Calculated properties

compound & space group & case & functional & transition level above valence band (+1/-1) [eV] & transition level below conduction band (+1/-1) [eV] \\
\hline
CaGa2Se4 & I422 & interstitial H & HSE06 & 1.84 & 0.79 \\